Simulation summary

Within HSE06, Pt₈Sb (I4/mmm) is found to have a calculated band gap Eg of 0.00 eV. A S_As center (site 4 of 4) in Ga₃Al₂PAs₄ (P1) (1 in 12) was studied in HSE06, where its calculated largest eigenvalue gap in the neighborhood of the Fermi level equals 1.886 eV and its calculated occupied-unoccupied gap equals 0.000 eV. Within LDA, a Co_Si center in Ti₅Si₃ (P6₃/mcm) (1 in 12) is found to have a N(E) within ~0.4 eV of EF of 0.825 states/eV per atom. GaAlAsSb (Pmm2) was studied in WC (remark: doubtful: it includes the strain energy of another functional's geometry), where its heat of formation equals -0.25 eV per atom. Within PBEsol, the CoGeTe (001) surface (Pbca) (16.5 Å film) (remark: doubtful: the gap is so narrow that the bands may be crossed or inverted) is found to have a calculated smallest direct gap of 0.143 eV. Measurements on bulk CoGeTe (orthorhombic, Pbca) find a band gap of 0.6 eV (approximate). Ba₂Al₃GaSe₈ (Pm) was studied in r2SCAN, where its mass density equals 4.284 g/cm³, its mean nearest-neighbour (NN) spacing equals 2.536 angstrom, its lattice constant a equals 6.228 angstrom, its lattice constant b equals 11.49 angstrom, its length of lattice vector c equals 6.514 angstrom and its ∠(a, c) of the conventional cell equals 118.5 deg. Within r²SCAN+rVV10, the ScZr₂Co (100) surface (Pnma) (9.2 Å film) is found to have a N(E) within ~0.2 eV of EF of 1.266 states/eV per atom. the Y₆RuSb₂ (101̄0) surface (P6̄2m) (21.1 Å film) was studied in HSE12s, where its calculated band gap Eg equals 0.00 eV. MnIr3Al2 (P-3m1) was studied in r2SCAN (remark: without LO-TO splitting), where its highest Γ-point phonon frequency equals 331 cm^-1. Within AM05, a Re_Mo center (site 2 of 3) in NbVMo₆ (P4/mmm) (1 in 24) (remark: doubtful: it includes the strain energy of another functional's geometry) is found to have an energy of substitution of -0.21 eV. Within mBEEF, RaPtBr2Cl4 (C2) is found to have a volume per atom of 30.6 Å3/atom. Ag₂SiTe₃ (Cmc2₁) was studied in PET-OMat-S (machine-learned potential), where its Voigt–Reuss–Hill shear modulus equals 12.76 GPa, its modulus of elasticity (Hill average) equals 34.41 GPa, its VRH Poisson's ratio equals 0.348, its longitudinal wave speed cL in a polycrystal equals 3.146 km s⁻¹, its transverse sound velocity vt of the polycrystalline aggregate equals 1.518 km s⁻¹ and its θD from the mean sound velocity equals 161.2 K.